Crystal & Symmetry & Case & Functional & Remark & Result \\
\hline
Fe3CoPtNi & P4mm & - & PBEsol & - & volume 11.8 Å³/atom \\
In2GaAs3 & Cc & +4.5% shear deformation between [001] and [010] & PET-MAD-S 1.6 (machine-learned potential) & - & energy relative to the unstrained cell 5.669 meV/atom; shear stress 1.508 GPa \\
Ga3P2As & P3m1 & - & LDA & - & energy of formation -0.39 eV/atom \\
BiSbSTe2 & R3m & - & PBE+D3(BJ) & - & elastic constant C13 27.36 GPa; elastic constant C33 48.98 GPa; elastic constant C44 34.37 GPa; Poisson's ratio (Hill average) 0.251 \\
CdHgZn2Te4 & I-4 & uniaxially strained by +2.25% along [110] & PET-OMat-S (machine-learned potential) & - & volume 33.2 Å³/atom \\
BN & Fmm2 & uniaxially strained by -3% along [010] & r²SCAN+rVV10 & - & mean electron mass 0.44 m_e \\
Pd3Nb2Te8 & Pbam & - & PBE & - & energy of formation -0.42 eV/atom \\
K2Co2P2O9 & P-1 & - & PBE+U & - & largest spin moment on one atom 2.960 μB \\
MnCo2B2O6 & Pnnm & - & PBE+U & - & net moment 0.09 μB/atom \\
MgCdSn2O6 & R3 & +2% equibiaxial strain in (0001) & PBE & doubtful & hole mass (harmonic mean over directions) 2.256 m_e \\
Hf4Ti3N7 & C2/m & - & r2SCAN & - & lattice constant a 13.66 Å; lattice constant b 3.117 Å; lattice constant c 7.655 Å; density 10.52 g/cm³; mean distance to the nearest neighbour 2.169 Å; β of the conventional cell 112.2 ° \\
Te-I & - & +0.5% equibiaxial strain in (10-10) & SevenNet-0+D3(BJ) (machine-learned potential) & doubtful & energy relative to the unstrained cell 0.072 meV/atom; mean in-plane stress, positive in tension 0.070 GPa \\